Computed values

compound	system	functional	Ge-N Wiberg bond order (bond to the leaving group)	intrinsic atomic orbital charge on the central Ge [e]	intrinsic atomic orbital charge on the leaving N [e]
the second transition state in the aqueous cleavage of the Ge-N bond of Ge(OH)3-NHGe(OH)3 (a cluster model of the oxidised surface of a nitride of Ge) by HCl	3 further explicit waters, etchant at 1 mol/L, its parts already together, associative path; at this point: Ge-N breaks	ωB97M-V/SMD//B3LYP-D4	0.19	1.59	-0.94
the second intermediate in the aqueous cleavage of the Ge-N bond of Ge(OH)3-NHGeH3 (a cluster model of germanium oxynitride) by OH⁻	3 further explicit waters, etchant at 1 mol/L, associative path; at this point: adduct	ωB97M-V/SMD//B3LYP-D4	0.45	1.68	-0.86